Calculated properties

SrZn3Ga9 (space group P-1) by HSE06 => density of states N(E) averaged over approximately EF ± 0.4 eV 0.295 states/eV per atom
Pt5Ni3 (space group P4/mmm), Zn replacing Ni (site 1 of 2), with 8.33% zinc by PBEsol => density of states N(E) averaged over approximately EF ± 0.4 eV 1.371 states/eV per atom, degree of spin polarisation around EF -28.68 %, total magnetic moment per cell 12.53 Bohr magnetons, maximum site-projected spin moment 0.732 Bohr magnetons
TiNbV4 (space group F-43m) by HSE06 => density of states N(E) averaged over approximately EF ± 0.4 eV 1.406 states/eV per atom
Ti4NiAgAl6 (space group Imm2), neutral antisite Ni on the Al sublattice (site 4 of 6), 24 atoms per supercell by r²SCAN+rVV10 => density of states N(E) averaged over approximately EF ± 0.4 eV 0.698 states/eV per atom
Mg3Ru2Ga3 (space group P-62m) by mBEEF => density of states N(E) averaged over approximately EF ± 0.4 eV 0.457 states/eV per atom
Zr3NbCo8 (space group Cm), neutral Zr monovacancy (next to 12 Co and 4 Zr), 36 atoms per supercell by SCAN+rVV10 (remark: doubtful: the average over energy may be far from the value at the Fermi level itself, and can even change the other way) => density of states N(E) averaged over approximately EF ± 0.4 eV 1.269 states/eV per atom
HfAg3S4 (space group P-43m), neutral S monovacancy, 32 atoms per supercell by PBEsol => density of states N(E) averaged over approximately EF ± 0.4 eV 0.518 states/eV per atom
Ti3Se4 (space group P63/m) by HSE12 => density of states N(E) averaged over approximately EF ± 0.4 eV 0.293 states/eV per atom
Cu4O3 (space group I41/amd), W substituting for Cu (4-fold site), 1 in 16 by HSE06 => density of states N(E) averaged over approximately EF ± 0.4 eV 0.122 states/eV per atom, degree of spin polarisation around EF -70.49 %, total magnetic moment per cell 5 Bohr magnetons, maximum site-projected spin moment 0.730 Bohr magnetons
Sc3TaPt12 (space group P4/mmm), neutral Pt monovacancy (site 1 of 5), 32 atoms per supercell by r²SCAN+D3(BJ) => density of states N(E) averaged over approximately EF ± 0.4 eV 0.423 states/eV per atom
Sc4AuZnGa2 (space group R-3m) by HSE06 => density of states N(E) averaged over approximately EF ± 0.4 eV 0.429 states/eV per atom
In4Al2N5As (space group Cm), Ga substituting for Al (4-fold site), 1 in 6 by LDA => density of states N(E) averaged over approximately EF ± 0.4 eV 0.075 states/eV per atom
Hf3Zn3N (space group Fd-3m), Zr replacing Hf, 1 out of 12 by r²SCAN+SOC => density of states N(E) averaged over approximately EF ± 0.4 eV 0.557 states/eV per atom
CuAl2O4 (space group Fddd) by optB88-vdW => density of states N(E) averaged over approximately EF ± 0.4 eV 0.499 states/eV per atom, degree of spin polarisation around EF -64.19 %, maximum site-projected spin moment 0.619 Bohr magnetons
LaZn3In (space group C2/m), Ga substituting for Zn (4-fold site), 1 in 18 by r2SCAN => density of states N(E) averaged over approximately EF ± 0.4 eV 0.404 states/eV per atom
Mg5Rh4In (space group P4/mmm), neutral Mg monovacancy (site 1 of 3), 40 atoms per supercell by r2SCAN => density of states N(E) averaged over approximately EF ± 0.4 eV 0.574 states/eV per atom
Ba2NiAuAs2 (space group P-6m2), neutral Ni vacancy, 24-atom cell by PBEsol => density of states N(E) averaged over approximately EF ± 0.4 eV 0.454 states/eV per atom
Hf2TiInC (space group P2/m) by PBEsol (remark: doubtful: it relaxed to a cell whose proportions differ from the given one's by over 8%) => density of states N(E) averaged over approximately EF ± 0.4 eV 0.644 states/eV per atom
La2MnRh4Ge3 (space group P-4m2), neutral antisite Mn on the La sublattice, 30 atoms per supercell by r2SCAN (remark: not the ground state) => density of states N(E) averaged over approximately EF ± 0.4 eV 0.527 states/eV per atom, degree of spin polarisation around EF -6.13 %, total magnetic moment per cell 16.79 Bohr magnetons, maximum site-projected spin moment 4.577 Bohr magnetons
fluorite-type AuIn2 by WC (remark: doubtful) => density of states N(E) averaged over approximately EF ± 0.4 eV 0.310 states/eV per atom
MgYCo2Cu2 (space group Imm2) by LAK => density of states N(E) averaged over approximately EF ± 0.4 eV 0.624 states/eV per atom, degree of spin polarisation around EF -25.50 %, maximum site-projected spin moment 1.639 Bohr magnetons
ordered RuCl2.5I0.5 (space group Amm2), neutral Cl monovacancy (site 2 of 3), 32 atoms per supercell by LDA => density of states N(E) averaged over approximately EF ± 0.4 eV 0.787 states/eV per atom
Hf3Ta2S5Se5 (space group P3m1), I replacing S (site 1 of 5), 1 out of 15 by LDA => density of states N(E) averaged over approximately EF ± 0.4 eV 0.340 states/eV per atom
YPd3Ga4 (space group P4/mmm), Ag replacing Pd (8-fold site), with 16.7% silver by optB86b-vdW => density of states N(E) averaged over approximately EF ± 0.4 eV 0.465 states/eV per atom